DFT results

crystal; system; method; remark; result
β-Ga2O3 (C2/m) with substitutional Nb_Ga at a concentration of 3.2×10²¹ cm⁻³ (8.33% of Ga sites); charge-neutral periodic doping, site bonded to 6 oxygen atoms, cell fixed to the undoped r2SCAN lattice, dopant site symmetry m, no spin-orbit interaction; DFT-r2SCAN; "the same calculation in HSE06 missed its lab check; dopant states pin the Fermi level, so the carrier count is an estimate"; "absorption-edge blueshift of the pristine host in the rigid-band approximation (RBA) at equivalent electron doping 0.797 eV; optical effective mass m*_opt from rigidly filling the undoped host's conduction band with as many electrons 0.382 m_e; unscreened plasma frequency ħω_p (rigid-band model of the undoped host, same electron density) 1.44 eV"
Be-doped GaN (P63mc, 2.08% of Ga sites substituted, 9.2×10²⁰ cm⁻³); periodic neutral impurities, r2SCAN lattice of the undoped host, spin-orbit coupling neglected; TASK on r²SCAN geometries; the same calculation in HSE06 missed its lab check; "optical bandgap increase with E_F lowered rigidly in the undoped host bands to give the same hole count 0.235 eV; plasma effective mass of holes (undoped host, rigid bands, same carrier density) 1.41 m_e; unscreened plasma energy of the undoped host in the rigid-band approximation at the same hole concentration 0.946 eV"